{"formula": "Hf4Se7Te", "sg": "P3m1", "case": "substitutional Sb impurity at the Se site (Sb(Se)) (site 6 of 7), 1 in 21", "xc": "rVV10", "substitutional energy [eV]": 2.53}
{"formula": "Ga7AlP6As2", "sg": "Cmm2", "case": "substitutional Sn impurity at the As site (Sn(As)), 1 in 4", "xc": "r2SCAN+rVV10", "substitutional energy [eV]": 1.90}
{"formula": "Sc2FeCo3", "sg": "R-3m", "case": "substitutional Ni impurity at the Fe site (Ni(Fe)), 1 in 4", "xc": "r2SCAN+rVV10", "substitutional energy [eV]": 0.02}
{"formula": "Ge6SSeTe4", "sg": "P3m1", "case": "Cl substituting for S, 1 in 4", "xc": "TM", "remark": "doubtful: it includes the strain energy of another functional's geometry", "substitutional energy [eV]": 0.05}
{"formula": "Pd13In3", "sg": "Amm2", "case": "substitutional Zn impurity at the In site (Zn(In)) (next to 1 In and 11 Pd), 1 in 6", "xc": "BEEF-vdW", "remark": "doubtful: it includes the strain energy of another functional's geometry", "substitutional energy [eV]": 0.42}
{"formula": "RhPt3Zn4", "sg": "P4/mmm", "case": "substitutional Mg impurity at the Zn site (Mg(Zn)), 1 in 16", "xc": "PBEsol", "substitutional energy [eV]": -0.45}
{"formula": "B11 TiAu", "case": "substitutional Ni impurity at the Ti site (Ni(Ti)), 1 in 16", "xc": "PBEsol", "substitutional energy [eV]": 1.39}
{"formula": "Zn3Al2Si3N8", "sg": "Pm", "case": "substitutional C impurity at the N site (C(N)) (site 6 of 8), 1 in 16", "xc": "PBEsol", "substitutional energy [eV]": 1.45}
{"formula": "CuPN2", "sg": "I-42d", "case": "F substituting for N, 1 in 16", "xc": "r2SCAN", "substitutional energy [eV]": 0.22}
{"formula": "Si7C2Ge5", "sg": "C2", "case": "substitutional Ga impurity at the Si site (Ga(Si)) (site 4 of 4), 1 in 21", "xc": "PBEsol", "substitutional energy [eV]": 0.48}
{"formula": "Ca2IrInN", "sg": "P4/mmm", "case": "substitutional Pt impurity at the Ir site (Pt(Ir)), 1 in 6", "xc": "PBEsol", "substitutional energy [eV]": 0.04}
{"formula": "MnS (manganese sulfide)", "sg": "Cmc2_1", "case": "substitutional N impurity at the S site (N(S)), 1 in 16", "xc": "HSE06", "remark": "doubtful: it includes the strain energy of another functional's geometry", "substitutional energy [eV]": 10.54}
{"formula": "Sc4AgZn", "sg": "P4/mmm", "case": "substitutional Cd impurity at the Zn site (Cd(Zn)), 1 in 4", "xc": "r2SCAN+SOC", "remark": "doubtful: it includes the strain energy of another functional's geometry", "substitutional energy [eV]": 0.31}
{"formula": "MnP-type tungsten phosphide", "case": "substitutional Ag impurity at the W site (Ag(W)), 1 in 16", "xc": "OFR2", "remark": "doubtful: it includes the strain energy of another functional's geometry", "substitutional energy [eV]": 1.98}
{"formula": "La2CoZnBi", "sg": "P4/mmm", "case": "substitutional Au impurity at the Zn site (Au(Zn)), 1 in 6", "xc": "optB88-vdW", "remark": "doubtful: it includes the strain energy of another functional's geometry", "substitutional energy [eV]": 0.27}
{"formula": "AlB2-type YB2", "sg": "P6/mmm", "case": "Ir substituting for Y, 1 in 8", "xc": "SevenNet-l3i5 (machine-learned potential)", "substitutional energy [eV]": 1.40}
{"formula": "Mg3Cd3SSe5", "sg": "Cm", "case": "Li substituting for Mg (site 2 of 3), 1 in 9", "xc": "SG4", "substitutional energy [eV]": 1.50}
{"formula": "MoNi5", "sg": "F-43m", "case": "substitutional Re impurity at the Mo site (Re(Mo)), 1 in 4", "xc": "PBEsol", "substitutional energy [eV]": 0.79}
{"formula": "Pt2Co2SiGe", "sg": "P4mm", "case": "substitutional Ga impurity at the Si site (Ga(Si)), 1 in 4", "xc": "r2SCAN", "substitutional energy [eV]": 0.54}
{"formula": "Hf6MnAs2", "sg": "P-62m", "case": "substitutional Si impurity at the As site (Si(As)), 1 in 6", "xc": "PBEsol", "substitutional energy [eV]": 0.58}
{"formula": "HfRuCoAl", "sg": "F-43m", "case": "substitutional Ga impurity at the Al site (Ga(Al)), 1 in 8", "xc": "r2SCAN", "substitutional energy [eV]": 0.54}
{"formula": "ScHf2Rh4Zn", "sg": "R-3m", "case": "substitutional Al impurity at the Zn site (Al(Zn)), 1 in 4", "xc": "r2SCAN", "substitutional energy [eV]": -0.64}
{"formula": "rock-salt ScSe", "sg": "Fm-3m", "case": "Rh substituting for Sc, 1 in 16", "xc": "r2SCAN+rVV10", "remark": "doubtful: it includes the strain energy of another functional's geometry", "substitutional energy [eV]": 1.48}
{"formula": "Ag3Cu", "sg": "P4/nmm", "case": "Au substituting for Ag (site 3 of 3), 1 in 24", "xc": "PBEsol", "substitutional energy [eV]": -0.28}